When Rb₄Hf₂(O₂)F₁₀ [#12] is calculated with r2SCAN+rVV10, the rigidity modulus is 22 GPa and the elastic modulus is 57 GPa.